First-principles data

At the rev-vdW-DF2 level, WMo3Te8 (space group P-6m2) shows a theoretical smallest direct gap of 0.953 eV. At the GW (G0W0 from PBE) level, ordered Zr₀.₅Hf₀.₅O₂ (space group P4̄m2, No. 115) shows a theoretical smallest direct gap of 5.905 eV. At the DFT (r2SCAN) level, Mg3ZnO4 (space group P3m1) shows a theoretical smallest direct gap of 2.695 eV. According to DFT (r2SCAN), K₂HfCl₆ (potassium hexachlorohafnate(IV)) (space group Fm3̄m, No. 225) has a theoretical smallest direct gap of 4.448 eV.